r²SCAN gives La₂MnPt₃Ge₄ [P-4m2] an elastic modulus c11 of 190 GPa, an elastic modulus c12 of 70.6 GPa, an elastic modulus c13 of 101 GPa, an elastic modulus c33 of 170 GPa, an elastic modulus c44 of 53.5 GPa and an elastic modulus c66 of 34.7 GPa.

r2SCAN+U predicts that KMnCl3 [P4/mbm] has a bulk modulus of 34 GPa.

r2SCAN shifted to the HSE06 gap gives ZnAl2S4 [I-4] an E_onset (direct absorption, α = 1/μm) of 4.45 eV, a calculated offset of the absorption onset above the band gap of 0.16 eV, an E_onset (direct absorption, α = 10/μm) of 5.08 eV, a direct absorption coefficient at 589 nm of 0.00 per μm and an ideal solar conversion efficiency of a 0.5 micron thick PV cell without phonon-assisted absorption of 0.0 %.

r2SCAN+rVV10 predicts that Rb₂OsBr₄Cl₂ [C2/m] has a ⟨q_Bader⟩(Rb) of 0.86 e, a ⟨q_Bader⟩(Os) of 1.29 e, a ⟨q_Bader⟩(Br) of -0.50 e and a ⟨q_Bader⟩(Cl) of -0.51 e.

r2SCAN+rVV10 shifted to the HSE06 gap predicts that K₂ZnSiTe₄ [I-42m] has a calculated offset of the absorption onset above the band gap of 0.78 eV, an E_onset (direct absorption, α = 10/μm) of 2.78 eV, a direct absorption coefficient at 589 nm of 0.039 per μm and an ideal solar conversion efficiency of a 0.5 micron thick PV cell without phonon-assisted absorption of 10.4 %.

r2SCAN+rVV10 gives CsSmGeSe₄ [P2₁2₁2₁] (remark: 4f levels left out) a ΔE_hull of 0.0 meV atom⁻¹ and a crystal density of 5.15 g/cm^3. When it is measured, the density is 5.134 g/cm³ (orthorhombic, X-ray density).

r²SCAN predicts that K₂ZrSi₃O₉·H₂O [P2₁2₁2₁] has a bulk modulus of 47 GPa.

r²SCAN gives MoCrP2 [Imm2] a ⟨q_Bader⟩(Mo) of 0.79 e, a ⟨q_Bader⟩(Cr) of 0.94 e and a ⟨q_Bader⟩(P) of -0.87 e.